ordered TiSi0.5Ge1.5 (C2), +1% uniaxial strain along [001]; r2SCAN meta-GGA; volume per atom 15.4 Å³/atom